First-principles data

Crystal	Space group	Case	Theory	Result
ordered Mg0.5Zn0.5S0.25Se0.75	P-421m, no. 113	2/2 superlattice	r2SCAN meta-GGA	volume 23.5 Å³/atom
ordered Ta0.25Nb0.75Ni	I4mm, no. 107	-	DFT-LDA	density of states within about 0.4 eV of the Fermi level 0.686 states/eV per atom
indium niobate	Cmcm, no. 63	-	DFT (PBEsol)	hole mass (harmonic mean over directions) 1.370 m_e
AgAuIn4	P-6m2	1 + 1 superlattice	DFT (PBEsol)	calculated band gap 0.00 eV